HfCp(NMe2)3 adsorbed on bare θ-TaN(0001), ending in Ta, not dissociated, surface concentration 1.12E14 cm-2
functional: vdW-DF2
remark: partly dissociated, with a bond stretched by over 18%; the surface is metastable, as it has a lower form
shortest bond from adsorbate Hf to surface Ta: 3.11 Å